Task: estimate the DFT (PBEsol) result for As2Cd2CoO8 [P-1].
Answer: maximum atom-resolved spin moment 2.550 μB

Task: estimate the DFT-LDA result for Co2O4Rb5 [P-1].
Answer: maximum atom-resolved spin moment 2.185 μB

Q: What does DFT (PBEsol) give for Ca2MnN4W [Pmn21]?
A: The maximum atom-resolved spin moment is 3.589 μB.

Q: What does AK13 give for Cd2Mn3O8 [C2/m] (remark: not the ground state)?
A: The maximum atom-resolved spin moment is 3.011 μB.

Task: estimate the DFT (PBEsol) result for a Cr_Ni center in La2NiO6Pt [C2/m] (sublattice concentration 1/4) (remark: not the ground state; doubtful: two programs disagree under PBEsol).
Answer: maximum atom-resolved spin moment 2.313 μB

Task: estimate the DFT (r2SCAN) result for Ga substituting for Au (11-fold site) in CoAu2In2 [P3m1] (1 in 12).
Answer: maximum atom-resolved spin moment 1.731 μB

Task: estimate the HSE12 result for MnTe6Ti2 [P-3m1].
Answer: maximum atom-resolved spin moment 4.090 μB

Task: estimate the DFT (r2SCAN) result for Si substituting for P in a sheet of MgPSe3 (12.5% Si).
Answer: maximum atom-resolved spin moment 0.076 μB

Task: estimate the r2SCAN+rVV10 result for a Co_Cu center in orthorhombic CuO2Sr (sublattice concentration 1/8).
Answer: maximum atom-resolved spin moment 2.018 μB

Q: What does HISS give for the (010) surface of AgTl2CrCl6 [C2/m] (13.8 Å film)?
A: The maximum atom-resolved spin moment is 2.868 μB.

Q: What does DFT-LDA give for a neutral C vacancy (5-fold site) in CsNaC2 [Pbcm] (32-atom cell) (remark: doubtful: differences from other cells or methods may come from unequal k-meshes, smearings or other settings)?
A: The maximum atom-resolved spin moment is 1.781 μB.

Task: estimate the hybrid DFT (HSE06) result for H substituting for O (3-fold site) in M-YTaO4 [C2/c] (1 in 16) (remark: doubtful: differences from other cells or methods may come from unequal k-meshes, smearings or other settings).
Answer: maximum atom-resolved spin moment 0.369 μB

Task: estimate the r2SCAN+rVV10 result for a S_N center in InNTi3 [R-3m] (sublattice concentration 1/7).
Answer: maximum atom-resolved spin moment 0.396 μB

Task: estimate the TASK result for a Sn_Ga center (site 2 of 8) in Ga8S3Se5 [P3m1] (sublattice concentration 1/24).
Answer: maximum atom-resolved spin moment 0.206 μB

Task: estimate the mBEEF result for a Sb_Te center (site 2 of 2) in BaSrTe2 [R3m] (sublattice concentration 1/14) (remark: doubtful: differences from other cells or methods may come from unequal k-meshes, smearings or other settings).
Answer: maximum atom-resolved spin moment 0.269 μB

Q: What does DFT (PBEsol) give for the (100) surface of Fe4Ge2Yb [P42/mnm] (3.5 Å slab)?
A: The maximum atom-resolved spin moment is 2.372 μB.